First-principles data

According to DFT-r2SCAN, a (122) slab of orthorhombic Mn6IrAl in Amm2, No. 38 has a surface energy σ of 1.8 J/m2.

According to r2SCAN+DMFT at 600 K, monoclinic RhNb3O10 in Pm, No. 6 (double counting: following, bands: r2scan, kelvin: 600) has a relative DMFT spectral weight of the magnetic ions at the poorer gap edge (taken as 0 for no gap or a gap set by a wide band) of 0.00 %.

At the r2SCAN+rVV10 level, SnMoO5 in P-1 shows a formation energy per atom of -2.0 eV atom⁻¹.

At the DFT-r2SCAN level, V3In2Sn5 in C2/m shows a maximum local magnetic moment of 2.13 μB, a μ_0M_s of 0.00 T, a spin polarization ratio at the Fermi energy (absolute value) of 0.00 % and a FM stabilisation energy against the most favourable competing order of -218 meV per magnetic atom.

At the DFT-r2SCAN level, monoclinic BaIn2ZrSe6 in C2, No. 5 shows an average volume per atom of 31 Å³/atom.

At the DFT-r2SCAN level, Ca2MnGeO6 in P21/c shows an average volume per atom of 10 Å³/atom.

According to DFT-r2SCAN, tetragonal La2Ge2VN5 in P-4, No. 81 has a D_calc of 5.71 g/cc, a decomposition energy (negative if stable) of 72 meV atom⁻¹ and an energy of cohesion of 5.44 eV atom⁻¹.

At the DFT-r2SCAN level, SrCrSnAs2 in I4mm shows an average volume per atom of 24 Å³/atom.

According to r2SCAN+D4, a (021) slab of monoclinic S in C2/c, No. 15 (remark: perhaps lowered by a distortion) has a surface energy σ of 0.0 J/m2.

According to DFT-HSE06, BiAl(BO3)2 in C2 has a calculated direct band gap of 6.03 eV.

According to r2SCAN+U, monoclinic Li4Ni3Pd3Nb2O16 in Cm, No. 8 has a maximum local magnetic moment of 1.67 μB, a μ_0M_s of 0.00 T and a FM stabilisation energy against the most favourable competing order of -3 meV per magnetic atom.

According to DFT-r2SCAN, a (010) slab of orthorhombic PdZnP2 in Pca2_1, No. 29 has a surface energy σ of 0.7 J/m2.

At the DFT-r2SCAN level, Ba2Al2Se5 in P21/c shows a net spin moment of 0.0 μB per atom.

At the DFT-r2SCAN level, CoAlO3 in R-3 shows a net spin moment of 0.0 μB per atom.

At the the RPA on the volume (on r2SCAN's orbitals) level, rhombohedral U4Co3Ni in R3m, No. 160 shows a RPA equilibrium volume of 14.77 Å³/atom.

At the r2SCAN+U level, orthorhombic ZnFeO2 in Pna2_1, No. 33 shows a G of 21 GPa and an E-modulus of 61 GPa.

At the r2SCAN+U level, the (211) surface of SmCu3Fe4O12 in Im-3 (remark: may be polar) shows a surface energy σ of 1.5 J/m2.

According to DFT-r2SCAN, rhombohedral CrWN2 in R-3m, No. 166 has a compression modulus of 278 GPa.

At the DFT-r2SCAN level, a (001) slab of orthorhombic Ni4PdPt in Pmm2, No. 25 shows a surface energy σ of 1.9 J/m2.

At the r2SCAN+U+rVV10 level, triclinic CuCrF8 in P-1, No. 2 shows a D_calc of 3.53 g/cc and a decomposition energy (negative if stable) of 13 meV atom⁻¹.

According to r2SCAN+U, monoclinic Ac2NiCrO6 in C2/m, No. 12 has a D_calc of 8.95 g/cc and a decomposition energy (negative if stable) of -19 meV atom⁻¹.

According to DFT-r2SCAN, tetragonal Lu2TiTa2Ru10Sn5 in I4/mmm, No. 139 has a compression modulus of 209 GPa.

At the DFT-r2SCAN level, NbRuIn2Sn3 in Cm shows a D_calc of 8.31 g/cc, a decomposition energy (negative if stable) of 75 meV atom⁻¹, an energy of cohesion of 4.00 eV atom⁻¹ and a density of states at the Fermi level of 0.50 per eV per atom.

According to r2SCAN+rVV10, triclinic AgPtSe2 in P-1, No. 2 has a D_calc of 9.51 g/cc, a decomposition energy (negative if stable) of 134 meV atom⁻¹, an energy of cohesion of 3.87 eV atom⁻¹ and a density of states at the Fermi level of 0.30 per eV per atom.